Simulation summary

Pb8TeSSe6 in #10; r²SCAN; enthalpy of mixing ΔH_mix from the R-3m end members Pb4SSe3 and Pb4TeSe3: 7.947 meV/atom